An ordered monolayer of the phosphonic acid C8H19O3P (R-PO(OH)2 → RPO3H* + ½ H2, R = octyl) on clean gold (111) surface (areal density 3.92 nm⁻², 2-molecule supercell) was studied in optB88-vdW on rev-vdW-DF2 geometries (remark: not checked against measurements; without the herringbone reconstruction), where its average reaction energy per adsorbate (uncoated surface and gas as reference, negative = favourable) equals -1.35 eV. Within r²SCAN with half a core hole, an O atom (neighbours Ga at 1.86 Å (which has 4 O), Zn at 1.92 Å (3 O), Zn at 2.13 Å (4 O), In at 2.29 Å (6 O); 2.5 Å from the defect) at an O vacancy (charge +2; the missing O was bonded to 1 Ga and 3 Zn; nearest metals Zn at 2.2 Å, Ga at 2.5 Å, Zn at 2.6 Å, Zn at 2.7 Å and Zn at 3.4 Å) in a-In–Ga–Zn–O with cation ratio In:Ga:Zn = 1:3:6 (broadened by 1 eV, energy scale aligned to the experimental peak of ZnO) (remark: not checked against measurements; a learned potential made the glass) is found to have an O K-edge σ_abs at peak 1 of 3 of 1.48 Mb, a X-ray absorption cross-section σ at the 2nd of 3 O K-edge peaks of 0.80 Mb and an oxygen K-edge X-ray absorption cross section at peak 3 of 3 of 0.63 Mb. Within PBEsol on rescaled r²SCAN geometries, an unsupported 1.12-nm-thick nanosheet with (10-10) faces, made of hexagonal Pd2Si [#189] (atomic layers: 14, termination: Pd on Si (both surfaces), as-cut outer layer spacing: 0.34 Å) (remark: this method missed its lab check on elements' work functions) is found to have a work function Φ of 4.81 eV. B incorporated on the Si sublattice in orthorhombic Si2ON2 [#36] was studied in HSE06, where its nearest-neighbour distance dNN of B (neighbour: O), charge +1 equals 1.42 Å, its B off-site displacement, q = +1 equals 0.05 Å, its nearest-neighbour distance dNN of B (neighbour: O), charge 0 equals 1.46 Å, its B off-site displacement, q = 0 equals 0.11 Å, its nearest-neighbour distance dNN of B (neighbour: O), charge -1 equals 1.48 Å and its B off-site displacement, q = -1 equals 0.05 Å.